Calculated properties

Mg2RhBiO6 in No. 146, Ti substitutional on Rh, 1 out of 4 | r2SCAN+rVV10 (remark: doubtful: it includes the strain energy of another functional's geometry) | substitution energy: -7.08 eV
In5P2AsSb2(100) surface in No. 44, d_slab = 8.7 Å | HSE | ionization potential: 5.27 eV
Zr2Al3 in No. 43 | HSE | density of states within about 0.4 eV of the Fermi level: 0.419 states/eV per atom
YAuGa6 in No. 123, Pd substitutional on Au, 1 out of 4 | r²SCAN | lattice constant a: 4.430 Å | lattice constant c: 7.709 Å | mean distance from the doped site to its 8 nearest neighbours: 2.555 Å | change in volume per atom: -1.016 %
In4Ga2SbP5 in No. 12 | r²SCAN | density of states within about 0.4 eV of the Fermi level: 0.413 states/eV per atom | energy of mixing from In2GaSb3 and In2GaP3 in the C2/m structure: 13.75 meV/atom
MnCo2Sn3 in No. 65 | PBEsol+DMFT | largest lasting moment of a d shell in the paramagnet: 3.020 μB | largest instantaneous moment of a d shell: 3.260 μB
ScAl3As4S16 in No. 82 | GGA-PBEsol | static dielectric constant: 9.3
K2BaCuN6O12 in No. 69, neutral Ba antisite on the K site, 44-atom host supercell, chemical potentials taken from the elemental phases | PET-OMat-S (machine-learned potential) (remark: doubtful) | formation energy: -2.28 eV
Ti3Ga(100) surface in No. 59, d_slab = 6.9 Å | MS-B86bl | density of states within about 0.2 eV of the Fermi level: 1.288 states/eV per atom
WTiO4 in No. 26 | HSE | density of states within about 0.4 eV of the Fermi level: 0.233 states/eV per atom
Ti2NbRh3(110) surface in No. 123, d_slab = 6.2 Å | r2SCAN+SOC | work function: 4.28 eV
Ni2TeSe3 in R-3m, sheet, 2 layers | optPBE-vdW | density of states within about 0.2 eV of the Fermi level: 0.559 states/eV per atom
cotunnite HfO2 in No. 62, Au substitutional on Hf, 1 out of 8 | SOGGA11 | computed widest gap near the Fermi level: 2.455 eV | computed gap between filled and empty levels: 0.195 eV [measured: undoped HfO2 (monoclinic, P21/c): band gap = 5.7 eV]
Mn3Au4 in No. 139 | GGA-PBEsol (remark: not the ground state; without LO-TO splitting) | highest zone-center phonon frequency: 225 cm⁻¹
KMg2Cd2As3(11-20) surface in No. 166, d_slab = 11.0 Å | SOGGA (remark: doubtful: it includes the strain energy of another functional's geometry) | surface energy: 0.53 J/m²
La2Ni4Sb2CN in No. 12 | LDA | density of states within about 0.4 eV of the Fermi level: 0.734 states/eV per atom